Task: estimate the r²SCAN result for the point defect Ta(Na) in BaNaP₆ in Cm (substituted fraction x = 1/4).
Answer: electronic density of states near the Fermi level (within about 0.4 eV) 0.245 states/eV per atom

Task: estimate the PET-MAD-S 1.6 (machine-learned potential) result for the (001) surface of α-MgH2 in P42/mnm (15.0 Å film).
Answer: surface energy σ 0.82 J/m^2